{"formula": "ordered ZnSe0.75S0.25", "sg": "R3m, no. 160", "xc": "DFT (r2SCAN)", "formation energy [eV per atom]": -0.87}
{"formula": "Mg0.75Zn0.25SiP2", "sg": "I-42d, no. 122", "case": "random solid solution", "xc": "DFT (r2SCAN)", "formation energy [eV per atom]": -0.49}
{"formula": "PtTiTe2", "sg": "P21/c", "xc": "r2SCAN+rVV10", "formation energy [eV per atom]": -0.70}
{"formula": "C5H8NO8PSr2", "sg": "P-1, no. 2", "xc": "r2SCAN+rVV10", "formation energy [eV per atom]": -1.32}
{"formula": "Zr2N2Se", "sg": "P6_3/mmc, no. 194", "xc": "DFT (r2SCAN)", "formation energy [eV per atom]": -1.89}
{"formula": "calcium-ferrite-type CaGa2O4", "xc": "DFT (r2SCAN)", "formation energy [eV per atom]": -2.45}
{"formula": "Sr2V0.75Mn0.25O4", "sg": "I4/mmm, no. 139", "case": "random solid solution", "xc": "r2SCAN+U", "formation energy [eV per atom]": -2.95}
{"formula": "Pr2AuP2O", "sg": "C2/m", "xc": "DFT (r2SCAN)", "formation energy [eV per atom]": -1.84}
{"formula": "(Zr0.75Hf0.25)2Si", "sg": "I4/mcm, no. 140", "case": "random solid solution", "xc": "DFT (r2SCAN)", "formation energy [eV per atom]": -0.81}
{"formula": "Sr6RhPd", "sg": "Amm2", "xc": "r2SCAN+rVV10", "formation energy [eV per atom]": -0.24}
{"formula": "MgZnO (Mg fraction 0.631)", "sg": "Fm-3m, no. 225", "case": "random solid solution", "xc": "DFT (r2SCAN)", "formation energy [eV per atom]": -2.44}
{"formula": "Bi10Te3", "sg": "R-3m, no. 166", "xc": "r2SCAN+rVV10", "formation energy [eV per atom]": -0.10}
{"formula": "Nb2Al0.75Ga0.25C", "sg": "P6_3/mmc, no. 194", "case": "random solid solution", "xc": "DFT (r2SCAN)", "formation energy [eV per atom]": -0.60}
{"formula": "Ti0.875Zr0.125O2", "sg": "Pbca, no. 61", "case": "random solid solution", "xc": "DFT (r2SCAN)", "formation energy [eV per atom]": -3.36}
{"formula": "Hf2Ti2C3", "sg": "C2/m", "xc": "DFT (r2SCAN)", "formation energy [eV per atom]": -0.96}
{"formula": "Pb0.867Rh0.133Se", "sg": "Fm-3m, no. 225", "case": "random solid solution", "xc": "r2SCAN+rVV10", "remark": "The cell didn't keep the structure that is given, since its atoms moved up to 1.2 Å from their sites, so its values are those of a distorted form", "formation energy [eV per atom]": -0.54}
{"formula": "IrAl0.5Y0.5", "sg": "Pm-3m, no. 221", "case": "random solid solution", "xc": "DFT (r2SCAN)", "formation energy [eV per atom]": -0.78}
{"formula": "GeSeTe (Te fraction 0.25)", "sg": "Pnma, no. 62", "case": "random solid solution", "xc": "r2SCAN+rVV10", "formation energy [eV per atom]": -0.15}
{"formula": "Pb0.371Ge0.629Te", "sg": "Fm-3m, no. 225", "case": "random solid solution", "xc": "r2SCAN+rVV10", "remark": "The cell didn't keep the structure that is given, since the atoms of one kind of site moved 0.16 Å together, so its values are those of a distorted form", "formation energy [eV per atom]": -0.18}
{"formula": "ordered Hf0.75Zr0.25O2", "sg": "I-42m, no. 121", "xc": "DFT (r2SCAN)", "formation energy [eV per atom]": -3.74}
{"formula": "Mg0.875Cu0.125O", "sg": "Fm-3m, no. 225", "case": "random solid solution", "xc": "DFT (r2SCAN)", "formation energy [eV per atom]": -2.67}
{"formula": "vanadium dioxide (VO2)", "sg": "Pbca, no. 61", "xc": "r2SCAN+U", "formation energy [eV per atom]": -2.46, "observed": "VO2 (P21/c): formation enthalpy = -713 kJ/mol, or -2.46 eV/atom (298 K)"}
{"formula": "(Lu0.25In0.75)2Si2O7", "sg": "C2/m, no. 12", "case": "random solid solution", "xc": "DFT (r2SCAN)", "formation energy [eV per atom]": -2.75}
{"formula": "La2NiPt0.25Mn0.75O6", "sg": "P21/c", "case": "random alloy", "xc": "r2SCAN+U", "formation energy [eV per atom]": -2.74}